crystal	symmetry	case	theory	result
La<sub>4</sub>SiO<sub>2</sub>	#139	-	r²SCAN	bulk modulus B 73 GPa
LaNiRuGe<sub>2</sub>	#129	-	r²SCAN	formation energy -0.7 eV/atom
Ba<sub>3</sub>CoN<sub>3</sub>	#176	(10-12) surface plane	r²SCAN	surface formation energy 0.6 J/m²
BaCdO<sub>2</sub>	#62	-	r²SCAN	bulk modulus B 93 GPa